Computed values

formula; symmetry; case; method; remark; hole eff. mass (directional harmonic avg.) [m₀]
Ba₂YInSe₅; Cmc2₁, No. 36; -; DFT (r2SCAN); -; 0.528
B₃N₂P; Amm2, No. 38; -; PBE+D3(BJ)+SOC; doubtful; 0.491
LaYAl₂O₆; I-42m, No. 121; -; DFT (PBE); doubtful; 1.114
Al₄PAs₂Sb; Amm2, No. 38; -; vdW-DF-cx; -; 0.232
CsInCl4; P42/nmc; at 2 GPa; DFT (PBEsol); doubtful; 1.367
AlB₃N₄; Pmm2, No. 25; at p = 1.5 GPa; GLLB-SC; doubtful; 1.179
InSb₃S₆; R3m, No. 160; +2.25% [11-20]/[1-100] shear strain; vdW-DF-C09; -; 0.754
ZnInAlO₄; Imma, No. 74; uniaxial [010] strain of -4.5%; DFT (r2SCAN); doubtful; 1.791